[vdW-DF-cx] L11 PdPt: density of states N(E) averaged over approximately EF ± 0.2 eV = 1.904 states/eV per atom, mean carrier speed at the Fermi energy = 3.440 10⁵ m/s
[DFT-LDA] Ni3AuIn4 in Im-3m: density of states N(E) averaged over approximately EF ± 0.2 eV = 0.365 states/eV per atom
[DFT (PBEsol)] MoPd4 in R-3m: density of states N(E) averaged over approximately EF ± 0.2 eV = 1.277 states/eV per atom
[DFT (PBEsol)] InB2As2Sb in Imm2: density of states N(E) averaged over approximately EF ± 0.2 eV = 0.261 states/eV per atom, polycrystalline shear modulus in the Voigt-Reuss-Hill approximation = 43.58 GPa, modulus of elasticity (Hill average) = 112.6 GPa, ν (Hill average) = 0.292, polycrystalline longitudinal sound velocity = 4.928 km/s, transverse elastic wave velocity in the polycrystal = 2.671 km/s
[HSEsol] AuCu2Zn in I4/mmm: density of states N(E) averaged over approximately EF ± 0.2 eV = 0.225 states/eV per atom, mean carrier speed at the Fermi energy = 14.63 10⁵ m/s
[r2SCAN meta-GGA] NiCu2 in I4/mmm: density of states N(E) averaged over approximately EF ± 0.2 eV = 0.606 states/eV per atom, mean carrier speed at the Fermi energy = 4.870 10⁵ m/s
[r2SCAN meta-GGA] Ir4Ni in R-3m: density of states N(E) averaged over approximately EF ± 0.2 eV = 1.098 states/eV per atom
[MVS] Re2CoAl3 in P4/mmm: density of states N(E) averaged over approximately EF ± 0.2 eV = 0.744 states/eV per atom
[DFT-LDA] ScZrNi4Ga2 in P-6m2: density of states N(E) averaged over approximately EF ± 0.2 eV = 0.700 states/eV per atom
[vdW-DF3-opt1] ordered Al0.5Ga0.5 in P-6m2: density of states N(E) averaged over approximately EF ± 0.2 eV = 0.429 states/eV per atom
[DFT (PBEsol)] LiAg2Ge in Fm-3m: density of states N(E) averaged over approximately EF ± 0.2 eV = 0.243 states/eV per atom, mean carrier speed at the Fermi energy = 10.39 10⁵ m/s, Drude plasma energy ħω_p averaged over directions = 6.635 eV, (ρλ)_avg over directions = 11.68 10⁻¹⁶ Ω m²
[HSE06 hybrid DFT] AuMnS2 in R-3m (remark: doubtful: it relaxed to a cell whose proportions differ from the given one's by over 8%): density of states N(E) averaged over approximately EF ± 0.2 eV = 0.219 states/eV per atom, degree of spin polarisation around EF = 100 %, maximum site-projected spin moment = 4.207 μ_B
[HSE12] CuAgZnIn in F-43m: density of states N(E) averaged over approximately EF ± 0.2 eV = 0.149 states/eV per atom
[r2SCAN meta-GGA] Ca3ZnO in Pm-3m: density of states N(E) averaged over approximately EF ± 0.2 eV = 0.555 states/eV per atom, Drude plasma energy ħω_p averaged over directions = 4.019 eV, (ρλ)_avg over directions = 16.48 10⁻¹⁶ Ω m²
[HSE06 hybrid DFT] Zr5Cd in Cmmm (remark: doubtful: the average over energy may be far from the value at the Fermi level itself, and can even change the other way): density of states N(E) averaged over approximately EF ± 0.2 eV = 0.863 states/eV per atom
[r²SCAN-L] ZrRu4Zn2Ge in P4/mmm: density of states N(E) averaged over approximately EF ± 0.2 eV = 0.949 states/eV per atom